Computed values

| formula | space group | method | Reuss bulk modulus at 300 K by a learned potential [GPa] |
|---|---|---|---|
| Mg2Ir5ZnB2 | P4/mbm | a learned potential, Reuss's bound at 300 K, on a structure that the potential relaxed and DFT didn't | 215.4 |
| hexagonal RbCuS | P63/mmc, No. 194 | PET-OMAD, Reuss's bound at 300 K (on a structure that the potential relaxed and DFT didn't) | 38 |
| hexagonal TbNi2Sn | P63/mmc, No. 194 | a learned potential, Reuss's bound at 300 K, on a structure that the potential relaxed and DFT didn't | 99.9 |
| Sc2InAl | Fm-3m | a learned potential, Reuss's bound at 300 K, on a structure that the potential relaxed and DFT didn't | 71.7 |
| BaLa2PtO5 | P4/mbm | a learned potential, Reuss's bound at 300 K, on a structure that the potential relaxed and DFT didn't | 124.4 |
| cubic BaLa2O4 | Fd-3m, No. 227 | a learned potential, Reuss's bound at 300 K, on a structure that the potential relaxed and DFT didn't | 93.9 |
| tetragonal NaHoIn6 | P4/mmm, No. 123 | a learned potential, Reuss's bound at 300 K, on a structure that the potential relaxed and DFT didn't | 42.8 |
| orthorhombic Cu5Te2Br | Pnma, No. 62 | a learned potential, Reuss's bound at 300 K, on a structure that the potential relaxed and DFT didn't | 44 |
| cubic BaAu4As12 | Im-3, No. 204 | a learned potential, Reuss's bound at 300 K, on a structure that the potential relaxed and DFT didn't | 85.1 |
| monoclinic Tb2W2C3 | C2/m, No. 12 | PET-OMat, Reuss's bound at 300 K, on a structure that the potential relaxed and DFT didn't | 161.6 |
| Ir3ZnGa2 | P4/mmm | a learned potential, Reuss's bound at 300 K, on a structure that the potential relaxed and DFT didn't | 228.2 |
| cubic LiMg | Pm-3m, No. 221 | PET-OMAD, Reuss's bound at 300 K, on a structure that the potential relaxed and DFT didn't | 22.4 |
| tetragonal GdCo4B4 | P42/nmc, No. 137 | a learned potential, Reuss's bound at 300 K, on a structure that the potential relaxed and DFT didn't | 217.2 |
| tetragonal CaPtAs | I41md, No. 109 | PET-OMAD, Reuss's bound at 300 K (on a structure that the potential relaxed and DFT didn't) | 95 |
| tetragonal Ni4BeB4 | P-4m2, No. 115 | a learned potential, Reuss's bound at 300 K, on a structure that the potential relaxed and DFT didn't | 216.3 |
| orthorhombic Pt2AlTaO8 | Cmm2, No. 35 | a learned potential, Reuss's bound at 300 K, on a structure that the potential relaxed and DFT didn't | 247.9 |